## monoclinic hafnium oxide [P21/c, #14], Si_{Hf}-N_{O} pair, charge +3, at a 3-fold site of O, C1 symmetry, local vibrational mode: the only one
RPBE at r2SCAN's lattice results
remark: its lab check passed, but had no case like this
harmonic wavenumber ν̃: 985 cm^-1

## Si(100)-(2×1), with one H on each dimer atom, band of the C-C stretch of CH3 bonded to C (mixed with the wag of CH2 bonded to C and Si; one mode per cell) at the reacting site after the step Si-H* + Si(nPr)(OMe)3 → Si-Si(nPr)(OMe)2* + MeOH, 1.2 nm² cell
PBEsol results
remark: the product may have lower forms
band position (harmonic approximation): 1029 cm^-1

## monoclinic ZrO2 [P21/c], Ta on Zr's site next to interstitial H, charge 0, C1 symmetry, local vibrational mode: the 3rd highest of 3
PBEsol at r2SCAN's lattice results
harmonic wavenumber ν̃: 964 cm^-1

## amorphous SiO2 with 4.1 OH per nm², band of the antisymmetric Si-O stretch of OH bonded to Si (mixed with the bend of OH bonded to Si; motion of the slab's own bonds; one mode per cell) at the reacting site before the step O-H* + SiMe3Cl → O-SiMe3* + HCl, 1.5 nm² cell
PBEsol results
remark: such values missed their lab check in r2SCAN+rVV10; one small patch, and a learned potential made the glass
band position (harmonic approximation): 1019 cm^-1

## (0001)-oriented β-Si3N4 with 6.0 NH2 and 6.0 NH surface species per nm², band of the bend of NH bonded to two Si (the higher in wavenumber of 2 such; one mode per cell) at the reacting site before the step N-H* + Hf(NEtMe)4 → N-Hf(NEtMe)3* + HNEtMe, 1.5 nm² cell
PBEsol results
remark: such values missed their lab check in r2SCAN+rVV10
band position (harmonic approximation): 1195 cm^-1

## bare Cu(111), band of the symmetric Cu-N stretch of NH bonded to C and two Cu (one mode per cell) at the reacting site after the step aniline → NHPh* + H* (aniline dissociates at a bond to H), 0.9 nm² cell
rev-vdW-DF2 results
remark: such values missed their lab check in r2SCAN+rVV10; the product may have lower forms
band position (harmonic approximation): 345 cm^-1

## AlN(10-10) slab with a single H adsorbed on every top-layer N and a single NH2 on every top-layer Al, band of the symmetric C-H stretch of CH3 bonded to Si (3 modes per cell) at the reacting site after the step N-H* + SiMe3(NMe2) → N-SiMe3* + HNMe2, 0.9 nm² cell
rev-vdW-DF2 results
remark: the product may have lower forms
intensity-weighted band center in the harmonic approximation: 2926 cm^-1

## GaN(0001) with three OH and one H2O per four surface Ga atoms (one adsorbate on each), band of the torsion of OH bonded to Ga (the 2nd highest in wavenumber of 4 such; 2 modes per cell), 1.0 nm² cell
PBEsol results
remark: the slab has an unscreened polarization field
intensity-weighted band center in the harmonic approximation: 591 cm^-1

## 4H-silicon carbide, Si_{i} center, 4H polytype, charge 0, Cs symmetry, local vibrational mode: the highest of 4 found about its light atoms, mainly a stretch of C-Si
HSE06 at r2SCAN's lattice results
remark: further local modes may be missing
harmonic wavenumber ν̃: 1038 cm^-1

## Ge(100)-(2×1), with one OH and one H on each dimer, and every OH on the same side of the row, band of the symmetric C-H stretch of CH2 bonded to C and N (2 modes per cell) at the reacting site after the step O-H* + Hf(NEtMe)4 → O-Hf(NEtMe)3* + HNEtMe, 1.3 nm² cell
PBEsol results
remark: the product may have lower forms
intensity-weighted band center in the harmonic approximation: 2847 cm^-1

## surface-hydroxylated α-Al2O3(0001) with bridge-bonded OH at an areal density of 15.3 nm⁻², loss peak (mostly the O-H stretch of OH bonded to two Al; the higher in wavenumber of 2 such) in the infrared difference spectrum (after less before, reacting groups only, field normal to the surface, 20 cm-1 line width) of the step O-H* + MoOCl4 → O-MoOCl3* + HCl, 1.4 nm² cell
r2SCAN+rVV10 results
remark: such values missed their lab check in r2SCAN+rVV10; the product may have lower forms
band position (harmonic approximation): 3865 cm^-1

## gaseous InFBr, name: bromofluoroindium
ωB97X-D3(BJ) results
harmonic normal-mode frequency no. 1 of 3 counted from the lowest: 98 cm^-1
harmonic normal-mode frequency no. 2 of 3 counted from the lowest: 251 cm^-1
harmonic normal-mode frequency no. 3 of 3 counted from the lowest: 570 cm^-1